rev-vdW-DF2 on r²SCAN+rVV10 geometries predicts that one H2O molecule in amorphous AlN (at one cell's lowest site, centred 2.15 Å from the nearest atom of the undisturbed glass, closest contact H to N 1.44 Å) (remark: not checked against measurements; a learned potential made the glass; for the intact gas, which may also react with the glass) has a ΔE$_{sol}$ (free gas → dissolved state, negative if exothermic) of 0.54 eV. HSE06-D3(BJ)//r²SCAN+rVV10 gives the reaction AlCl3(PMe3)* + PMe3(g) → AlCl3(PMe3)2* at a top Al atom (originally bonded to 3 O) on clean α-Al$_{2}$O$_{3}$(0001) surface (surface unit cell of 1.37 nm²) (remark: not checked against measurements; a state may be metastable) a reaction energy of the ligand uptake step of -0.43 eV.